Simulation summary

According to r2SCAN+U+rVV10 with independent particles and r2SCAN+U+rVV10's gap, at long wavelengths, Rb3Mo2Br9 (space group P6_3/mmc) has an independent-particle birefringence Δn in the long-wavelength limit of 0.020 and a n(0) (IPA) of 1.96.

At the r2SCAN with independent particles and HSE06's gap, at long wavelengths level, Na3LiGa4Si8O24 (space group P2) shows an independent-particle birefringence Δn in the long-wavelength limit of 0.008 and a n(0) (IPA) of 1.66.

According to r2SCAN with independent particles and HSE06's gap, at long wavelengths, Cd2GeTe4 (space group I-4) has an independent-particle birefringence Δn in the long-wavelength limit of 0.040 and a n(0) (IPA) of 3.12.

At the r2SCAN with independent particles and HSE06's gap, at long wavelengths level, In4Se3 (tetraindium triselenide) (space group Pnnm) shows an independent-particle birefringence Δn in the long-wavelength limit of 0.574 and a n(0) (IPA) of 3.51.

Experiment gives Gd2Mo3O12 (orthorhombic, Pba2) a refractive index of 1.8549 (single crystal, at 532.1 nm, middle principal value). At the r2SCAN with independent particles and HSE06's gap, at long wavelengths level, Gd2Mo3O12 (space group C2/c) shows an independent-particle birefringence Δn in the long-wavelength limit of 0.091 and a n(0) (IPA) of 2.12.

According to r2SCAN with independent particles and HSE06's gap, at long wavelengths, Ca3In2O6 (space group Pbam) has an independent-particle birefringence Δn in the long-wavelength limit of 0.041 and a n(0) (IPA) of 1.93.

At the r2SCAN+U+rVV10 with independent particles and r2SCAN+U+rVV10's gap, at long wavelengths level, MoOBr3 (space group P21/c) shows an independent-particle birefringence Δn in the long-wavelength limit of 0.191 and a n(0) (IPA) of 2.53.

According to r2SCAN with independent particles and HSE06's gap, at long wavelengths, LiYMo2O8 (space group I-4) has an independent-particle birefringence Δn in the long-wavelength limit of 0.072 and a n(0) (IPA) of 2.10.

According to r2SCAN+U with independent particles and r2SCAN+U's gap, at long wavelengths, Mn5O8 (space group C2/m) has an independent-particle birefringence Δn in the long-wavelength limit of 0.226 and a n(0) (IPA) of 2.66.

As measured, Sb2OS2 (P-1) has a refractive index of 2.75 (kermesite, at 589 nm, anisotropic crystal). According to r2SCAN with independent particles and HSE06's gap, at long wavelengths, Sb2OS2 (space group P-1) has an independent-particle birefringence Δn in the long-wavelength limit of 0.170 and a n(0) (IPA) of 2.99.

According to an independent-particle absorption spectrum (r2SCAN, shifted to HSE06's gap), ordered CuGa0.5Al0.5SeS (space group C2) has an independent-particle birefringence Δn in the long-wavelength limit of 0.010, a polarization anisotropy of the absorption onset of 0.19 eV, a n(0) (IPA) of 2.57, a high-frequency dielectric constant ε∞ in the independent-particle approximation of 6.61 and a calculated energy of the absorption threshold above the fundamental gap of 0.10 eV.

According to r2SCAN with independent particles and HSE06's gap, at long wavelengths, Sb2AsS2 (space group C2/m) has an independent-particle birefringence Δn in the long-wavelength limit of 0.232 and a n(0) (IPA) of 4.16.

At the r2SCAN+U with independent particles and r2SCAN+U's gap, at long wavelengths level, CuNbO3F (space group P-1) shows an independent-particle birefringence Δn in the long-wavelength limit of 0.283 and a n(0) (IPA) of 2.13.

According to r2SCAN with independent particles and HSE06's gap, at long wavelengths, In2Se5 (space group C2/m) has an independent-particle birefringence Δn in the long-wavelength limit of 0.812 and a n(0) (IPA) of 3.22.

At the r2SCAN+U with independent particles and r2SCAN+U's gap, at long wavelengths level, Ca3LaCr2Ti2O12 (space group P1) shows an independent-particle birefringence Δn in the long-wavelength limit of 2.411 and a n(0) (IPA) of 4.01.

Experimentally, Ca3Al2O6 (cubic, Pa-3) has a refractive index of 1.71 (clinker mineral). According to r2SCAN+rVV10 with independent particles and HSE06's gap, at long wavelengths, Ca3Al2O6 (space group R-3) has an independent-particle birefringence Δn in the long-wavelength limit of 0.018 and a n(0) (IPA) of 1.70.